Calculated properties

compound, symmetry, system, functional, N(E) within ~0.2 eV of E_F [states/eV per atom]
WCoAl intermetallic, P3112, "(0001) surface plane, 6.4 Å slab", DFT-PBE, 0.590